compound	space group	case	theory	remark	net spin magnetic moment per cell [μB]	maximum site-projected spin moment [μB]
scandium lutetium aluminum oxide (ScLuAl2O6)	P-3m1, No. 164	chlorine replacing oxygen (site 1 of 3), 1 in every 18 substituted	PBEsol	-	0.938	0.232
cubic perovskite RbMnF3	Pm-3m	Cr substituting for Mn, 1 in 8	LDA	-	1	4.309
SnGeSiN4	P2_1/m, No. 11	neutral nitrogen antisite on the germanium site, supercell size: 28 atoms	PBE	doubtful	0.334	0.070
In3GaSe2S2	Pm, No. 6	cadmium replacing gallium, 1 in every 4 substituted	PBE	-	0.999	0.073